Computed values

Tl3In3SnBr8 [R-3m, #166] | r2SCAN+rVV10 shifted to the HSE06 gap | refractive index at 589 nm (across c) 2.44 | refractive index at 589 nm (along c) 2.43
rorisite (CaClF) [P4/nmm, #129] | r2SCAN shifted to the HSE06 gap | refractive index at 589 nm (across c) 1.73 | refractive index at 589 nm (along c) 1.70 [expt.: refractive index 1.668 (rorisite, at 589 nm, in the basal plane), refractive index 1.635 (rorisite, at 589 nm, along c)]
Tl2MnCrBr6 [I4/m] | r2SCAN+U+rVV10 shifted to the HSE06 gap | refractive index at 589 nm (across c) 2.13 | refractive index at 589 nm (along c) 2.09
Rb2GeP2 [Ibam, #72] | r2SCAN+rVV10 shifted to the HSE06 gap | refractive index at 589 nm (along a) 2.45 | refractive index at 589 nm (along b) 2.55 | refractive index at 589 nm (along c) 2.90
B-type Lu2Si2O7 | r2SCAN shifted to the HSE06 gap | refractive index at 589 nm (at 38° from c) 1.80 | refractive index at 589 nm (at 17° from b) 1.81 | refractive index at 589 nm (at 40° from a) 1.83
BaPdCr2O8 [P-3, #147] | r2SCAN shifted to the HSE06 gap | refractive index at 589 nm (across c) 2.60 | refractive index at 589 nm (along c) 2.41
Cs2SnBr2F4 [I4/mmm] | r2SCAN+rVV10 shifted to the HSE06 gap | refractive index at 589 nm (across c) 1.63 | refractive index at 589 nm (along c) 1.75
CsGdSiS4 [P2_12_12_1, #19] | r2SCAN+rVV10 shifted to the HSE06 gap | refractive index at 589 nm (along a) 2.24 | refractive index at 589 nm (along b) 2.20 | refractive index at 589 nm (along c) 2.17
NaSrAuSe2 [P2/c, #13] | r2SCAN+rVV10 shifted to the HSE06 gap | refractive index at 589 nm (along c) 2.27 | refractive index at 589 nm (along b) 2.50 | refractive index at 589 nm (perpendicular to the bc plane) 2.62
Rb2BaSnO4 [I-4, #82] | r2SCAN shifted to the HSE06 gap | refractive index at 589 nm (across c) 1.75 | refractive index at 589 nm (along c) 1.72
CaMg2Bi2 [P-3m1, #164] | r2SCAN+rVV10 shifted to the HSE06 gap | refractive index at 589 nm (across c) 4.18 | refractive index at 589 nm (along c) 4.34
KSrMoCl6 [P-31c] | r2SCAN+U+rVV10 shifted to the HSE06 gap | refractive index at 589 nm (across c) 1.78 | refractive index at 589 nm (along c) 1.75
ordered Cd0.75Zn0.25Te [I-42m, #121] | r2SCAN shifted to the HSE06 gap+SOC | refractive index at 589 nm (across c) 3.02 | refractive index at 589 nm (along c) 3.04
La3CoWO6S3 [P6_3/m, #176] | r2SCAN shifted to the HSE06 gap | refractive index at 589 nm (across c) 3.58 | refractive index at 589 nm (along c) 3.20
AuScTe2 [P-42_1m, #113] | r2SCAN+rVV10 shifted to the HSE06 gap | refractive index at 589 nm (across c) 5.61 | refractive index at 589 nm (along c) 4.50
LaBSe3 [P2_1/c, #14] | r2SCAN shifted to the HSE06 gap | refractive index at 589 nm (at 42° from c) 2.79 | refractive index at 589 nm (along b) 3.20 | refractive index at 589 nm (at 16° from a) 3.62
C17H15NO4S [P-1, #2] | r2SCAN+rVV10 shifted to the HSE06 gap | refractive index at 589 nm (at 20° from c) 1.72 | refractive index at 589 nm (at 35° from a) 1.81 | refractive index at 589 nm (at 55° from b) 1.98
ZrSn2F8 [C2/m] | r2SCAN+rVV10 shifted to the HSE06 gap | refractive index at 589 nm (at 4° from c) 1.85 | refractive index at 589 nm (along b) 1.86 | refractive index at 589 nm (nearly perpendicular to the bc plane) 1.88
Zn2SnO4 [Cmmm] | r2SCAN shifted to the HSE06 gap | refractive index at 589 nm (along a) 2.03 | refractive index at 589 nm (along b) 2.05 | refractive index at 589 nm (along c) 2.04 [expt.: Zn2SnO4 (Fd-3m): refractive index 2]
C16H24B2P2 [P-1, #2] | r2SCAN+rVV10 shifted to the HSE06 gap | refractive index at 589 nm (at 50° from b) 1.61 | refractive index at 589 nm (at 33° from a) 1.86 | refractive index at 589 nm (at 41° from b) 1.90
Li4ScPu3Se8 [R-3m, #166] | r2SCAN shifted to the HSE06 gap | refractive index at 589 nm (across c) 3.05 | refractive index at 589 nm (along c) 2.68
Rb3Tb2HoTe6 [C2/m, #12] | r2SCAN+rVV10 shifted to the HSE06 gap | refractive index at 589 nm (perpendicular to the ab plane) 2.57 | refractive index at 589 nm (along b) 2.84 | refractive index at 589 nm (along a) 2.84
WHCl6 [P-1, #2] | r2SCAN+U+rVV10 shifted to the HSE06 gap | refractive index at 589 nm (at 30° from c) 2.16 | refractive index at 589 nm (at 35° from b) 2.58 | refractive index at 589 nm (at 60° from c) 2.78
BaAgBr3 [C2/m] | r2SCAN+rVV10 shifted to the HSE06 gap | refractive index at 589 nm (at 36° from c) 1.91 | refractive index at 589 nm (along b) 1.92 | refractive index at 589 nm (at 35° from a) 1.96